When the (010) surface of Ni2GaSn [Pmn21] is calculated with r²SCAN (remark: on (010), nearest to Ni), the barrier to splitting gaseous H2 in r2SCAN is 0.3 eV. When a Mg₄Pd₅Sb₄(110) slab [P4̄3m] is calculated with r²SCAN (remark: on the MgPdSb side of (110), nearest to Pd), the barrier to splitting gaseous H2 in r2SCAN is 0.11 eV, the barrier to splitting adsorbed H2 in r2SCAN is 0.17 eV, the transition-state energy for splitting H2 in r2SCAN is 0.11 eV and the energy of H2's fragments side by side in r2SCAN is -0.08 eV. When a Ba₂₈In₂₄OSe₁₉(001) slab [Cm] is calculated with r²SCAN (remark: on the Ba2OSe side of (001), next to Ba and O), the barrier to splitting gaseous H2 in r2SCAN is 0.1 eV, the barrier to splitting adsorbed H2 in r2SCAN is 0.20 eV, the transition-state energy for splitting H2 in r2SCAN is 0.10 eV and the energy of H2's fragments side by side in r2SCAN is -0.21 eV. We ran r²SCAN on a wolframite-type scandium orthotantalate(111̄) slab (remark: on (11−1), next to O and Ta) and found that its barrier to splitting gaseous H2 in r2SCAN is 0.49 eV, its barrier to splitting adsorbed H2 in r2SCAN is 0.67 eV, its transition-state energy for splitting H2 in r2SCAN is 0.49 eV and its energy of H2's fragments side by side in r2SCAN is 0.34 eV. When the (010) surface of Zr2NiSi4SbTe [Cmmm] is calculated with r²SCAN (remark: on (010), next to Sb and Zr), the barrier to splitting gaseous H2 in r2SCAN is 1.52 eV, the transition-state energy for splitting H2 in r2SCAN is 1.52 eV and the energy of H2's fragments side by side in r2SCAN is 1.14 eV.